DFT results

## cubic MgHfPtZn(110) (F4̄3m, #216), 9.1 Å thick layer
DFT (LDA) results
remark: doubtful: it includes the strain energy of another functional's geometry
surface energy σ: 1.7 J/m²

## HfTeSe₄, Cl on the Se site (next to 2 Hf and 1 Te) in a sheet, 1 out of 24
DFT-PBEsol results
E_vac − E_F: 4.5 eV